Calculated properties

According to ωB97M-V with measured sublimation enthalpies, the reaction Ni(tmeda)Cl2(g) + HCHO(g) → Ni(s) + tmeda(g) + CO(g) + 2 HCl(g) (tmeda: tetramethylethylenediamine) (remark: this method missed its lab check) has a change in enthalpy on reaction, ΔH, at 298 K of 1.18 eV.